At the ωB97M(2)//PBE0-D3(BJ) level, the gas-phase reaction Mo(CO)5 → Mo(CO)4 + CO (remark: this method missed its lab check) shows a bond dissociation enthalpy (BDE) at 298 K of 157.4 kJ mol⁻¹.